Calculated properties

Rb2Ga2Br5Cl (space group P1) by DFT (PBEsol) -> transverse elastic wave velocity in the polycrystal 0.926 km/s, Debye temperature from elastic wave velocities 94.26 K
Mg2ScWS3O3 (space group No. 1) by PET-OMAD-S (machine-learned potential) -> transverse elastic wave velocity in the polycrystal 2.887 km/s, Debye temperature from elastic wave velocities 385.9 K
RbCdYBr5Cl (space group No. 1) by DFT (PBEsol) -> transverse elastic wave velocity in the polycrystal 1.131 km/s, Debye temperature from elastic wave velocities 114.2 K
Mg2Ag4Si2SeS7 (space group Pm) by DFT (r2SCAN) -> transverse elastic wave velocity in the polycrystal 2.067 km/s, Debye temperature from elastic wave velocities 247.6 K
HfPdSi (space group No. 189) by DFT (r2SCAN) -> transverse elastic wave velocity in the polycrystal 2.796 km/s, Debye temperature from elastic wave velocities 368.4 K
K2PdO2 (space group Cmc21) by DFT (PBEsol) -> transverse elastic wave velocity in the polycrystal 2.079 km/s, Debye temperature from elastic wave velocities 274.8 K
Ag2Au4In (space group No. 8) by PET-OMAD-S (machine-learned potential) -> transverse elastic wave velocity in the polycrystal 1.312 km/s, Debye temperature from elastic wave velocities 170.8 K
Ta2SiGe (space group No. 10) by hybrid DFT (HSE06) -> transverse elastic wave velocity in the polycrystal 2.811 km/s, Debye temperature from elastic wave velocities 369.1 K
Ni4SeO3 (space group No. 121) by PET-MAD-S 1.6 (machine-learned potential) -> transverse elastic wave velocity in the polycrystal 2.336 km/s, Debye temperature from elastic wave velocities 348.1 K
Sr2K2NiO2S2 (space group No. 139) by DFT (PBEsol) -> transverse elastic wave velocity in the polycrystal 2.689 km/s, Debye temperature from elastic wave velocities 334.8 K
Pd3Ni3Cu2AuIn3 (space group No. 2) by SevenNet-0 (machine-learned potential) (remark: doubtful: it relaxed to a cell whose proportions differ from the given one's by over 8%) -> transverse elastic wave velocity in the polycrystal 1.583 km/s, Debye temperature from elastic wave velocities 216.2 K
K2SrCdNiS4 (space group Cm) by MACE-MPA-0 (machine-learned potential) -> transverse elastic wave velocity in the polycrystal 1.802 km/s, Debye temperature from elastic wave velocities 198.8 K
Ti2TaW5 (space group No. 12) by SevenNet-l3i5 (machine-learned potential) -> transverse elastic wave velocity in the polycrystal 1.872 km/s, Debye temperature from elastic wave velocities 248.4 K
GdGeO (space group C2/m) by DFT (PBEsol) -> transverse elastic wave velocity in the polycrystal 2.870 km/s, Debye temperature from elastic wave velocities 362.6 K
RbCdIrI2Br2Cl2 (space group No. 1) by PET-MAD-S 1.6 (machine-learned potential) -> transverse elastic wave velocity in the polycrystal 1.137 km/s, Debye temperature from elastic wave velocities 116.3 K
Na2YBiSe4 (space group No. 10) by DFT (PBEsol) -> transverse elastic wave velocity in the polycrystal 2.119 km/s, Debye temperature from elastic wave velocities 237.2 K